First-principles data

BaGe6 (Cmcm)
functional: r²SCAN
Ba-5d N(EF) per eV per Ba atom: 0.29
Ge-4s N(EF) per eV per Ge atom: 0.077
Ge-4p N(EF) per eV per Ge atom: 0.23

YScAg2Sn2 (P3m1)
functional: r²SCAN
Y-4d N(EF) per eV per Y atom: 0.26
Sc-3d N(EF) per eV per Sc atom: 0.35
Ag-4d N(EF) per eV per Ag atom: 0.026
Sn-5s N(EF) per eV per Sn atom: 0.003
Sn-5p N(EF) per eV per Sn atom: 0.072

rhombohedral ordered KMg0.5Zn1.5F6 (R-3m, no. 166)
functional: r²SCAN
Zn-3d N(EF) per eV per Zn atom: 0.48
F-2p N(EF) per eV per F atom: 0.27

hexagonal SrPd3Bi3 (P6_3/m, no. 176)
functional: r2SCAN+rVV10
Sr-4d N(EF) per eV per Sr atom: 0.34
Pd-4d N(EF) per eV per Pd atom: 0.28
Bi-6s N(EF) per eV per Bi atom: 0.049
Bi-6p N(EF) per eV per Bi atom: 0.75

tetragonal MgNi5Ga4 (P4/mmm, no. 123)
functional: r²SCAN
Ni-3d N(EF) per eV per Ni atom: 0.58
Ga-4s N(EF) per eV per Ga atom: 0.054
Ga-4p N(EF) per eV per Ga atom: 0.26

orthorhombic ordered Ba0.5Sr0.5CuSn2 (Amm2, no. 38)
functional: r²SCAN
Ba-5d N(EF) per eV per Ba atom: 0.40
Sr-4d N(EF) per eV per Sr atom: 0.37
Cu-3d N(EF) per eV per Cu atom: 0.13
Sn-5s N(EF) per eV per Sn atom: 0.049
Sn-5p N(EF) per eV per Sn atom: 0.42

Ca3Ni8Ga (R3m)
functional: r²SCAN
Ca-3d N(EF) per eV per Ca atom: 0.12
Ni-3d N(EF) per eV per Ni atom: 0.65
Ga-4s N(EF) per eV per Ga atom: 0.024
Ga-4p N(EF) per eV per Ga atom: 0.25

trigonal Sr2MgAg6 (P-3m1, no. 164)
functional: r²SCAN
Sr-4d N(EF) per eV per Sr atom: 0.68
Ag-4d N(EF) per eV per Ag atom: 0.039

hexagonal Ag6Zn6In (P6/mmm, no. 191)
functional: r²SCAN
Ag-4d N(EF) per eV per Ag atom: 0.034
Zn-3d N(EF) per eV per Zn atom: 0.005
In-5s N(EF) per eV per In atom: 0.11
In-5p N(EF) per eV per In atom: 0.42

L21 Ru2MnGa
functional: r²SCAN
Ru-4d N(EF) per eV per Ru atom: 0.63
Mn-3d N(EF) per eV per Mn atom: 0.38
Ga-4s N(EF) per eV per Ga atom: 0.006
Ga-4p N(EF) per eV per Ga atom: 0.043

orthorhombic Mg2Ir2Si (Immm, no. 71)
functional: r²SCAN
Ir-5d N(EF) per eV per Ir atom: 0.42
Si-3p N(EF) per eV per Si atom: 0.26

tetragonal Sc5Pt4Sn (P4/mmm, no. 123)
functional: r²SCAN
Sc-3d N(EF) per eV per Sc atom: 0.61
Pt-5d N(EF) per eV per Pt atom: 0.22
Sn-5s N(EF) per eV per Sn atom: 0.071
Sn-5p N(EF) per eV per Sn atom: 0.22

tetragonal NiPd4Cu (P4/mmm, no. 123)
functional: r²SCAN
Ni-3d N(EF) per eV per Ni atom: 0.95
Pd-4d N(EF) per eV per Pd atom: 0.57
Cu-3d N(EF) per eV per Cu atom: 0.24

Pt5Ge2 (C2/c)
functional: r²SCAN
Pt-5d N(EF) per eV per Pt atom: 0.35
Ge-4s N(EF) per eV per Ge atom: 0.071
Ge-4p N(EF) per eV per Ge atom: 0.22

monoclinic Ti2Ga3Al4 (C2/m, no. 12)
functional: r²SCAN
Ti-3d N(EF) per eV per Ti atom: 1.12
Ga-4s N(EF) per eV per Ga atom: 0.021
Ga-4p N(EF) per eV per Ga atom: 0.15
Al-3p N(EF) per eV per Al atom: 0.15

tetragonal YNiPdGe2 (I-4m2, no. 119)
functional: r²SCAN
Y-4d N(EF) per eV per Y atom: 0.72
Ni-3d N(EF) per eV per Ni atom: 0.90
Pd-4d N(EF) per eV per Pd atom: 0.34
Ge-4s N(EF) per eV per Ge atom: 0.042
Ge-4p N(EF) per eV per Ge atom: 0.34